Q: What does PBEsol ΔSCF on r2SCAN+rVV10 geometries give for a surface Mo atom (bonded to O and 10 Mo, and to O and C of the adsorbate; 1.1 Å below the adsorbate-free surface's top heavy atom; one of 2 alike) beside intact adsorbed tricarbonyl(2,3-dimethylbutadiene)ruthenium on Mo(110)-(2×1)-O (θ = 1/2, 3-fold hollow sites) (adsorbed at an areal density of 0.89/nm²) (remark: its lab check passed, but had no case like this; at best metastable, as a reacted form is lower)?
A: The core-level Mo 3d5/2 binding energy (from the Fermi level, calibrated to one measured line) is 228.10 eV and the core-level Mo 3d5/2 binding-energy shift (relative to the substrate's own line) is 0.20 eV.

Q: What does PBEsol ΔSCF on HSE06+D3(BJ) geometries give for the mean line of the regular Mo atoms inside the monolayer MoS2 in a stack of amorphous HfO₂/monolayer MoS₂ stack (remark: one small model of the interface)?
A: The core-level Mo 3d5/2 binding energy (from the valence band maximum of monolayer MoS2, calibrated to one measured line) is 228.40 eV.